First-principles data

CdSb$_2$ (Pna2$_1$) was studied in r2SCAN+rVV10, where its elastic constant C$_{11}$ equals 59.8 GPa, its elastic constant C$_{12}$ equals 30.7 GPa, its elastic constant C$_{13}$ equals 29.6 GPa, its elastic constant C$_{22}$ equals 56.0 GPa, its elastic constant C$_{23}$ equals 33.2 GPa and its elastic constant C$_{33}$ equals 56.6 GPa.
Within r²SCAN, HgCuNa$_2$F$_6$ (P2$_1$/c) is found to have a hole effective mass at 3 degrees from the direction perpendicular to the ab plane of 5.0 m0, a m$_h$* along b of 15 m0 and a valence-band hole effective mass at an angle of 3° to a of 15 m0.
Within r²SCAN, Co$_9$Si$_4$B$_2$ (I$\bar{4}$2m) is found to have a principal EFG component V$_{zz}$ at the Si site of 4.34 ×10²¹ V/m², a Si-site field-gradient asymmetry parameter of 0.04, a principal EFG component V$_{zz}$ at the B site of 0.71 ×10²¹ V/m², a B-site field-gradient asymmetry parameter of 0.45, a modulus of the boron nuclear quadrupole coupling e²Qq/h of 0.701 MHz and a B NQR frequency ν$_{NQR}$ (highest line) of 0.362 MHz.
Within r²SCAN, Zr$_4$O (Pm$\bar{3}$m) is found to have a free-carrier plasma energy without interband screening of 4.75 eV, a lowest plasmon frequency of 8.89 eV, a plasmonic quality factor −ε$_1$/ε$_2$ at 633 nm of 0.13, an α$_s$ (opaque sample) of 38 %, a fraction of daylight transmitted by a 10-nm-thick film of 17 % and an average interband contribution to Im(ε) in the 800–2500 nm range of 37.
BaCaGa (P4/nmm) was studied in r²SCAN, where its magnetic moment equals 0.31 μ_B/atom.
Within r2SCAN+rVV10, NaH$_6$TeO$_6$F (R3) is found to have a shear modulus of elasticity of 21.6 GPa, a Young modulus of 55.3 GPa, a ν of 0.28, a crystallographic density D$_x$ of 3.31 g/cm3, an inverse volume compressibility of 40.6 GPa and an A$_U$ of 0.73.
Within r2SCAN+rVV10 shifted to the HSE06 gap, Tl2BaTe2 (R-3m) is found to have a real part of the refractive index at 589 nm with the electric field perpendicular to c of 3.64 and a refractive index along the c axis at 589 nm of 3.32.
YPt4Au (F-43m) was studied in r²SCAN (remark: metallic, and in good metals electrons carry most of the heat), where its Wiedemann–Franz estimate of κ$_e$ at T = 300 K equals 30 W/(m K), its Pugh's ratio B/G equals 2.48, its longitudinal sound velocity equals 4.22 km s⁻¹, its shear wave velocity equals 2.16 km s⁻¹, its mean acoustic wave velocity equals 2.42 km s⁻¹, its Debye temp. equals 276 K and its minimum lattice thermal conductivity equals 0.70 W/(m K).
Within r²SCAN, Ga$_6$Cu (Cmcm) is found to have a Bader partial charge averaged over Cu sites of -0.40 e and a Bader partial charge averaged over Ga sites of 0.07 e.
Cu$_7$YO$_{12}$ (Im$\bar{3}$) was studied in r²SCAN, where its ∂E$_g$/∂p equals 2.1 meV/GPa, its computed hydrostatic deformation potential of the gap (dE_g/dlnV) equals -0.44 eV, its computed derivative of the smallest direct gap with respect to ln V equals -1.20 eV, its logarithmic derivative of the magnetic moment with respect to volume equals 0.24 and its inverse volume compressibility equals 210 GPa.
Ir$_2$RhMn (I$\bar{4}$m2) was studied in r2SCAN with spin–orbit coupling, where its magnetic anisotropy energy density equals -1.96 MJ/m³ and its magnetocrystalline anisotropy (MCA) equals -0.68 meV per magnetic atom.
NaTc12Br25 (P-1) was studied in r2SCAN+rVV10, where its principal EFG component V$_{zz}$ at the Na site equals -0.66 ×10²¹ V/m², its Na-site field-gradient asymmetry parameter equals 0.46, its modulus of the sodium nuclear quadrupole coupling e²Qq/h equals 1.66 MHz and its Na NQR frequency ν$_{NQR}$ (highest line) equals 0.858 MHz.
Within HSE06, AuRh$_3$Ca$_2$ (R$\bar{3}$m) is found to have a computed E$_g$ of 0.00 eV.
SnMnBaS$_4$ (Fdd2) was studied in r2SCAN+rVV10, where its ⟨V$_{Bader}$⟩(Ba) equals 26.8 Å3, its ⟨V$_{Bader}$⟩(Mn) equals 14.3 Å3, its ⟨V$_{Bader}$⟩(Sn) equals 18.1 Å3 and its ⟨V$_{Bader}$⟩(S) equals 31.9 Å3.
Within r²SCAN, Zn$_2$AgMg$_4$Sr (R$\bar{3}$m) is found to have a formation energy per atom of -0.08 eV per atom.
NpIn$_2$TlI$_6$ (R3) was studied in r2SCAN+rVV10, where its volume per atom equals 45.5 Å3/atom.
VHfLi$_4$O$_6$ (C2) was studied in r2SCAN+U, where its modulus of the vanadium nuclear quadrupole coupling e²Qq/h equals 6.65 MHz and its V NQR frequency ν$_{NQR}$ (highest line) equals 1.42 MHz.
Ti$_3$Mn$_5$Ca$_3$Sr$_5$O$_{24}$ (P1) was studied in r2SCAN+U, where its Pugh's ratio B/G equals 1.84, its longitudinal sound velocity equals 7.94 km s⁻¹, its shear wave velocity equals 4.45 km s⁻¹, its mean acoustic wave velocity equals 4.95 km s⁻¹, its Debye temp. equals 661 K and its minimum lattice thermal conductivity equals 1.9 W/(m K).
Within r²SCAN, HfRhBa$_2$O$_6$ (Fm$\bar{3}$m) is found to have an occupation n_5p per Ba atom of 5.9, an occupied Ba 5p band center relative to the Fermi level of -11.26 eV, an occupation n_4d per Rh atom of 7.0, an occupied Rh 4d band center relative to the Fermi level of -3.36 eV, an occupation n_5d per Hf atom of 1.9 and an occupied Hf 5d band center relative to the Fermi level of -3.96 eV.
Au$_8$Ba$_3$ (Immm) was studied in r²SCAN, where its DOS at the Fermi level (SOC included) equals 0.29 per eV per atom.
Within r²SCAN, RhNi$_6$Mo (Fmmm) is found to have a computed E$_g$ of 0.00 eV.
Within r2SCAN+rVV10, Sn5PTe4 (Imm2) is found to have a principal EFG component V$_{zz}$ at the P site of 1.08 ×10²¹ V/m² and a P-site field-gradient asymmetry parameter of 0.89.
SnRhLu (P$\bar{6}$2m) was studied in r²SCAN, where its formation energy per atom equals -0.92 eV per atom.
K2NaYCl6 (P21/c) was studied in r2SCAN+rVV10, where its Y–Cl nearest-neighbor distance equals 2.62 Å, its Na–Cl nearest-neighbor distance equals 2.73 Å and its K–Cl nearest-neighbor distance equals 3.10 Å.